Calculated properties

When Pd solute in trinickel silicide [Pm3̄m] (Δμi ≤ 0 and vacancy E_f ≥ 0 as the only bounds on the rich limits, no limits from other compounds) is calculated with PBEsol on r²SCAN geometries (remark: the same calculation in r2SCAN missed its lab check; this route is in doubt), the Ni-rich equilibrium activation enthalpy of diffusion via V_Ni, with its most stable site as the zero of energy is 2.75 eV and the equilibrium activation energy Q for diffusion via Ni vacancies in the Si-rich limit, measured from its lowest-energy site is 2.04 eV.